First-principles data

monoclinic ScAlO$_3$ (C2/m), (001) slab, 17.3 Å thick
functional: DFT (PBE)
surface formation energy: 1.50 J m⁻²

rock salt YSb, (110) slab, 8.7 Å thick
functional: optB88-vdW
work function: 3.85 eV